1. ScSi [Pmmn]: DFT (r2SCAN) formation energy from the elements -0.8 eV per atom
2. Mg3TiSe5 [P2_1/m]: r2SCAN+rVV10 formation energy from the elements -1.4 eV per atom